Simulation summary

Mg$_{2}$Li (#164), +2.25% [11$\bar{2}$0] uniaxial strain, lateral dimensions fixed
functional: MEAM (force field)
longitudinal stress in uniaxial tension (+) or compression (−): 0.988 GPa

Ge$_{2}$SiN$_{4}$ (#9)
functional: optB88-vdW
remark: doubtful
directionally averaged hole effective mass (harmonic mean): 1.344 mₑ